Formula	Case	Functional	Remark	Ground-state C partial charge from intrinsic atomic orbitals [e]
nitrided 4H-SiC/SiO2 stack with (0001) and (000-1) interfaces	C atom (bonded to 4 Si at 1.85 to 1.97 Å; 3.7 Å from the defect's centre; 3.9 Å into the 4H-SiC from the interface at the Si face (0001) of 4H-SiC) at interstitial H (charge -1; 2.5 Å into the 4H-SiC from the interface at the Si face (0001) of 4H-SiC) in a stack	HSE06	one small model of the interface	-1.09